formula	space group	case	method	remark	result
CrPI	-	atomically thin sheet	LDA	doubtful	E_vac − E_F 4.29 eV
Pd2GeSi	Pmn21	-	MACE-MPA-0 (machine-learned potential)	-	formation energy per atom -0.50 eV/atom
LiAlPBr	P63mc, no. 186	-	MACE-MPA-0 (machine-learned potential)	-	formation energy per atom -0.30 eV/atom
LiSc	P4/mmm, no. 123	1 + 1 superlattice	LDA (VWN)	-	calculated energy gap 0.00 eV